Relaxed structures from a DFT study of MeOH adsorbed on amorphous Ta2O5 with 4.7 OH per nm²

They can include metastable forms and reference structures, such as a clean host or a free molecule. Learned potentials proposed many of the starting structures, and made any amorphous part.

A slab (CH16O67Ta24), relaxed in r2SCAN+rVV10 with the first 49 atoms held:
108
Lattice="11.1278 0 0 -0.443 11.4116 0 0 0 29" pbc="T T F"
H 3.724 9.519 5
H 2.882 7.387 5.176
O 2.842 9.295 5.318
O 2.924 6.495 5.567
H 0.595 9.244 5.573
H 1.855 0.684 6.546
O 0.745 9.534 6.479
H 6.773 5.905 6.679
O 9.882 7.999 6.74
O 7.698 6.181 6.752
O 4.599 10.291 6.785
O 2.536 0.328 7.125
O 4.84 5.154 7.054
Ta 2.679 9.712 7.248
Ta 3.183 6.081 7.387
O 7.596 0.341 7.471
O 9.711 10.951 7.577
H 5.228 4.593 7.747
O 1.61 5.16 7.701
O 10.525 2.332 7.774
O 10.202 5.142 7.752
Ta 9.133 6.652 7.841
O 3.209 7.957 7.753
Ta 5.841 0.005 8.033
O 1.934 2.64 7.963
Ta 10.502 9.309 8.037
O 4.866 1.625 8.154
Ta 9.224 1.087 8.33
Ta 0.371 3.85 8.551
O 7.918 2.576 8.663
O 1.227 9.525 8.707
Ta 3.028 1.444 8.814
O 8.508 8.423 8.819
O 3.427 10.754 8.916
O -0.254 7.551 9.128
O 3.652 5.793 9.381
O 8.093 5.995 9.474
O 5.946 4.169 9.618
O 5.814 10.594 9.649
Ta 7.89 4.029 9.814
O 9.86 3.814 9.904
O 9.649 0.663 10.041
O 5.704 8.032 9.97
O 10.435 9.963 10.014
O 1.763 1.004 10.234
O 3.557 2.826 10.165
O 1.224 3.877 10.188
Ta 7.494 7.897 10.373
O 2.809 8.551 10.393
Ta 0.815 8.421 10.548
Ta 4.327 4.613 10.551
Ta 4.36 9.542 10.641
Ta -0.197 11.402 11.205
O 1.227 6.758 11.41
O -0.047 2.033 11.541
O 7.714 9.408 11.473
O 8.013 3.522 11.59
O 3.722 11.155 11.616
Ta 1.957 2.708 11.708
O 10.203 8.1 11.722
O 0.983 9.968 11.732
O 2.92 4.594 11.943
O 5.379 5.494 11.896
Ta 10.048 3.589 11.965
O 9.979 5.43 11.994
O 7.703 6.819 12.005
O 4.853 8.954 12.343
O 1.61 0.868 12.714
O 3.57 2.284 12.7
O 9.734 11.107 12.707
O 0.798 3.907 12.842
Ta 1.754 5.829 13.024
Ta 9.666 7.01 13.086
Ta 3.436 0.409 13.197
O 3.069 7.144 13.244
Ta 8.235 10.142 13.157
Ta 6.514 5.915 13.322
O 6.783 11.332 13.27
O 9.411 3.139 13.741
O 0.162 6.66 13.929
O 8.675 8.475 13.989
O 2.965 10.029 14.04
Ta 4.051 8.502 14.142
O 8.36 5.665 14.165
O 6.333 4.241 14.26
O 5.699 7.194 14.289
O 4.924 0.787 14.485
O 2.369 5.212 14.796
H 0.426 0.668 14.865
Ta 8.061 3.747 14.885
Ta 6.609 0.327 15.096
O 5.519 9.657 15.091
O 2.418 0.92 15.216
H 2.04 4.4 15.19
O 8.086 10.742 15.193
O 7.434 2.019 15.353
H 6.194 9.043 15.404
H 0.797 10.636 15.526
C 1.159 0.312 15.583
H 3.077 6.878 15.826
O 3.411 7.791 15.8
H 3.086 0.721 15.883
H 8.436 10.219 15.917
H 0.887 0.631 16.589
O 8.664 4.263 16.603
H 8.962 5.146 16.833
O 6.366 0.059 16.987
H 5.579 10.676 17.4

A slab (CH16O67Ta24), relaxed in r2SCAN+rVV10 with the first 49 atoms held:
108
Lattice="11.1278 0 0 -0.443 11.4116 0 0 0 29" pbc="T T F"
H 3.724 9.519 5
H 2.882 7.387 5.176
O 2.842 9.295 5.318
O 2.924 6.495 5.567
H 0.595 9.244 5.573
H 1.855 0.684 6.546
O 0.745 9.534 6.479
H 6.773 5.905 6.679
O 9.882 7.999 6.74
O 7.698 6.181 6.752
O 4.599 10.291 6.785
O 2.536 0.328 7.125
O 4.84 5.154 7.054
Ta 2.679 9.712 7.248
Ta 3.183 6.081 7.387
O 7.596 0.341 7.471
O 9.711 10.951 7.577
H 5.228 4.593 7.747
O 1.61 5.16 7.701
O 10.525 2.332 7.774
O 10.202 5.142 7.752
Ta 9.133 6.652 7.841
O 3.209 7.957 7.753
Ta 5.841 0.005 8.033
O 1.934 2.64 7.963
Ta 10.502 9.309 8.037
O 4.866 1.625 8.154
Ta 9.224 1.087 8.33
Ta 0.371 3.85 8.551
O 7.918 2.576 8.663
O 1.227 9.525 8.707
Ta 3.028 1.444 8.814
O 8.508 8.423 8.819
O 3.427 10.754 8.916
O -0.254 7.551 9.128
O 3.652 5.793 9.381
O 8.093 5.995 9.474
O 5.946 4.169 9.618
O 5.814 10.594 9.649
Ta 7.89 4.029 9.814
O 9.86 3.814 9.904
O 9.649 0.663 10.041
O 5.704 8.032 9.97
O 10.435 9.963 10.014
O 1.763 1.004 10.234
O 3.557 2.826 10.165
O 1.224 3.877 10.188
Ta 7.494 7.897 10.373
O 2.809 8.551 10.393
Ta 0.815 8.424 10.547
Ta 4.327 4.614 10.55
Ta 4.361 9.542 10.641
Ta -0.199 11.405 11.204
O 1.227 6.759 11.409
O -0.049 2.035 11.538
O 7.716 9.411 11.467
O 8.013 3.522 11.592
O 3.716 11.154 11.613
Ta 1.956 2.709 11.707
O 10.203 8.1 11.722
O 0.982 9.97 11.731
O 2.924 4.59 11.945
O 5.375 5.506 11.892
Ta 10.047 3.59 11.97
O 9.976 5.431 11.996
O 7.703 6.821 12.006
O 4.855 8.96 12.345
O 1.6 0.869 12.714
O 3.566 2.277 12.699
O 9.731 11.111 12.706
O 0.799 3.91 12.841
Ta 1.758 5.83 13.02
Ta 9.668 7.012 13.088
Ta 3.424 0.402 13.192
O 3.084 7.135 13.231
Ta 8.234 10.14 13.152
Ta 6.506 5.925 13.32
O 6.77 11.319 13.259
O 9.421 3.139 13.749
O 0.168 6.667 13.921
O 8.672 8.477 13.985
O 2.956 10.021 14.032
Ta 4.047 8.499 14.142
O 8.356 5.66 14.16
O 6.315 4.251 14.255
O 5.702 7.207 14.292
O 4.907 0.779 14.486
O 2.361 5.232 14.804
H 0.407 0.658 14.861
Ta 8.052 3.766 14.869
Ta 6.598 0.327 15.078
O 5.499 9.664 15.113
O 2.401 0.895 15.217
H 1.962 4.473 15.237
O 8.08 10.741 15.185
O 7.418 2.025 15.299
H 6.174 9.05 15.427
H 0.776 10.606 15.479
C 1.141 0.28 15.567
H 3.045 6.872 15.803
O 3.392 7.782 15.788
H 3.068 0.677 15.879
H 8.42 10.201 15.903
H 0.872 0.569 16.583
O 8.585 4.241 16.623
O 6.397 0.099 16.987
H 8.471 3.683 17.396
H 5.617 10.719 17.408

A slab (CH16O67Ta24), relaxed in r2SCAN+rVV10 with the first 49 atoms held:
108
Lattice="11.1278 0 0 -0.443 11.4116 0 0 0 29" pbc="T T F"
H 3.724 9.519 5
H 2.882 7.387 5.176
O 2.842 9.295 5.318
O 2.924 6.495 5.567
H 0.595 9.244 5.573
H 1.855 0.684 6.546
O 0.745 9.534 6.479
H 6.773 5.905 6.679
O 9.882 7.999 6.74
O 7.698 6.181 6.752
O 4.599 10.291 6.785
O 2.536 0.328 7.125
O 4.84 5.154 7.054
Ta 2.679 9.712 7.248
Ta 3.183 6.081 7.387
O 7.596 0.341 7.471
O 9.711 10.951 7.577
H 5.228 4.593 7.747
O 1.61 5.16 7.701
O 10.525 2.332 7.774
O 10.202 5.142 7.752
Ta 9.133 6.652 7.841
O 3.209 7.957 7.753
Ta 5.841 0.005 8.033
O 1.934 2.64 7.963
Ta 10.502 9.309 8.037
O 4.866 1.625 8.154
Ta 9.224 1.087 8.33
Ta 0.371 3.85 8.551
O 7.918 2.576 8.663
O 1.227 9.525 8.707
Ta 3.028 1.444 8.814
O 8.508 8.423 8.819
O 3.427 10.754 8.916
O -0.254 7.551 9.128
O 3.652 5.793 9.381
O 8.093 5.995 9.474
O 5.946 4.169 9.618
O 5.814 10.594 9.649
Ta 7.89 4.029 9.814
O 9.86 3.814 9.904
O 9.649 0.663 10.041
O 5.704 8.032 9.97
O 10.435 9.963 10.014
O 1.763 1.004 10.234
O 3.557 2.826 10.165
O 1.224 3.877 10.188
Ta 7.494 7.897 10.373
O 2.809 8.551 10.393
Ta 0.812 8.44 10.537
Ta 4.331 4.61 10.556
Ta 4.378 9.514 10.61
Ta -0.214 11.407 11.221
O 1.231 6.753 11.39
O 7.708 9.411 11.465
O 3.768 11.207 11.512
O -0.044 2.025 11.552
O 8.008 3.521 11.585
Ta 1.95 2.705 11.715
O 10.223 8.096 11.713
O 0.997 9.986 11.719
O 5.392 5.461 11.915
Ta 10.048 3.596 11.962
O 2.927 4.594 11.975
O 9.986 5.438 11.982
O 7.699 6.83 11.997
O 4.817 8.996 12.338
O 3.557 2.283 12.699
O 9.695 11.109 12.693
O 1.62 0.867 12.763
O 0.788 3.917 12.817
Ta 1.722 5.844 12.987
Ta 3.47 0.36 13.084
Ta 9.654 7.019 13.078
O 3.072 7.133 13.214
Ta 8.187 10.158 13.163
O 6.692 11.296 13.249
Ta 6.497 5.944 13.355
O 9.405 3.154 13.727
O 0.167 6.673 13.921
O 8.663 8.487 13.963
O 2.888 10.05 13.995
O 8.366 5.676 14.113
Ta 3.998 8.52 14.139
O 5.669 7.264 14.265
O 6.301 4.375 14.417
O 4.809 0.782 14.464
Ta 8.093 3.777 14.902
O 2.18 5.219 14.875
H 2.874 4.561 14.989
Ta 6.523 0.364 15.075
O 5.399 9.69 15.131
O 7.348 2.048 15.241
O 7.983 10.752 15.177
H 6.076 9.101 15.486
H 2.917 6.899 15.76
O 3.313 7.788 15.761
H 8.396 10.338 15.937
H 0.785 4.974 15.963
O 8.856 4.216 16.515
H 0.137 7.113 16.501
H 9.835 4.529 16.598
O 0.124 5.034 16.69
O 6.328 0.152 16.965
C 0.234 6.337 17.265
H 5.462 10.832 17.419
H 1.195 6.45 17.772
H 10.561 6.439 17.996

A slab (CH16O67Ta24), relaxed in r2SCAN+rVV10 with the first 49 atoms held:
108
Lattice="11.1278 0 0 -0.443 11.4116 0 0 0 29" pbc="T T F"
H 3.724 9.519 5
H 2.882 7.387 5.176
O 2.842 9.295 5.318
O 2.924 6.495 5.567
H 0.595 9.244 5.573
H 1.855 0.684 6.546
O 0.745 9.534 6.479
H 6.773 5.905 6.679
O 9.882 7.999 6.74
O 7.698 6.181 6.752
O 4.599 10.291 6.785
O 2.536 0.328 7.125
O 4.84 5.154 7.054
Ta 2.679 9.712 7.248
Ta 3.183 6.081 7.387
O 7.596 0.341 7.471
O 9.711 10.951 7.577
H 5.228 4.593 7.747
O 1.61 5.16 7.701
O 10.525 2.332 7.774
O 10.202 5.142 7.752
Ta 9.133 6.652 7.841
O 3.209 7.957 7.753
Ta 5.841 0.005 8.033
O 1.934 2.64 7.963
Ta 10.502 9.309 8.037
O 4.866 1.625 8.154
Ta 9.224 1.087 8.33
Ta 0.371 3.85 8.551
O 7.918 2.576 8.663
O 1.227 9.525 8.707
Ta 3.028 1.444 8.814
O 8.508 8.423 8.819
O 3.427 10.754 8.916
O -0.254 7.551 9.128
O 3.652 5.793 9.381
O 8.093 5.995 9.474
O 5.946 4.169 9.618
O 5.814 10.594 9.649
Ta 7.89 4.029 9.814
O 9.86 3.814 9.904
O 9.649 0.663 10.041
O 5.704 8.032 9.97
O 10.435 9.963 10.014
O 1.763 1.004 10.234
O 3.557 2.826 10.165
O 1.224 3.877 10.188
Ta 7.494 7.897 10.373
O 2.809 8.551 10.393
Ta 4.33 4.604 10.549
Ta 0.815 8.431 10.538
Ta 4.377 9.52 10.607
Ta -0.2 11.405 11.214
O 1.218 6.742 11.38
O 7.716 9.407 11.464
O 3.775 11.223 11.508
O -0.048 2.023 11.564
O 7.978 3.497 11.571
Ta 1.928 2.725 11.721
O 10.224 8.09 11.725
O 1 9.98 11.718
O 5.385 5.458 11.918
Ta 9.996 3.56 12
O 2.913 4.611 11.963
O 9.926 5.411 12.03
O 7.697 6.828 12.011
O 4.83 9.012 12.337
O 3.55 2.319 12.708
O 9.72 11.104 12.696
O 1.639 0.872 12.76
O 0.765 3.922 12.838
Ta 1.742 5.856 12.996
Ta 3.497 0.399 13.08
Ta 9.657 7.014 13.088
O 3.022 7.223 13.203
Ta 8.21 10.161 13.156
O 6.735 11.327 13.234
Ta 6.508 5.936 13.341
O 9.338 3.122 13.717
O 0.163 6.634 13.936
O 8.666 8.491 13.968
O 2.917 10.102 14.022
Ta 4.003 8.556 14.136
O 8.35 5.73 14.212
O 6.373 4.283 14.314
O 5.638 7.221 14.255
O 4.863 0.829 14.444
O 2.305 5.196 14.804
H 2.971 4.505 14.877
Ta 8.097 3.85 15.02
Ta 6.573 0.399 15.053
H 10.845 4.26 15.053
O 5.446 9.707 15.101
O 8.018 10.765 15.168
O 7.42 2.065 15.264
H 6.126 9.116 15.444
O 10.181 4.293 15.76
H 2.991 6.904 15.762
O 3.351 7.808 15.767
H 8.416 10.328 15.924
H 10.056 6.231 16.511
C 10.564 5.293 16.734
H 0.513 5.428 16.673
O 6.351 0.169 16.95
O 7.912 4.28 16.883
H 5.462 10.829 17.346
H 7.133 3.974 17.356
H 10.259 4.925 17.708
